First-principles data

Q: What does optB88-vdW give for the (11-20) face of Sn2Ge3C (P3m1) (7.9 Å thick film)?
A: The valence band maximum below the vacuum level is 4.35 eV.

Task: estimate the DFT-HSE06 result for the (110) face of La3NPSb (P21/m) (11.5 Å thick film).
Answer: valence band maximum below the vacuum level 3.72 eV

Q: What does HISS give for the (010) face of BaAg2Te2 (barium silver telluride) (Pnma) (4.6 Å thick film)?
A: The valence band maximum below the vacuum level is 5.20 eV.

Q: What does DFT (LDA) give for the (001) face of LiO (lithium oxide) (Pnma) (12.3 Å thick film)?
A: The valence band maximum below the vacuum level is 4.20 eV.

Task: estimate the DFT-r2SCAN result for the (11-20) face of BaNiF6 (barium nickel fluoride) (R-3m) (3.7 Å thick film).
Answer: valence band maximum below the vacuum level 8.70 eV

Task: estimate the DFT-r2SCAN result for the (110) face of Cs2HfCl4Br2 (C2/m) (12.7 Å thick film).
Answer: valence band maximum below the vacuum level 6.24 eV

Q: What does HISS give for the (010) face of Hg3S2Se (Cc) (6.3 Å thick film)?
A: The valence band maximum below the vacuum level is 6.28 eV.

Q: What does DFT-r2SCAN give for the (001) surface of Pb4SSe2Te (C2/m) (21.3 Å film)?
A: The valence band maximum below the vacuum level is 5.24 eV.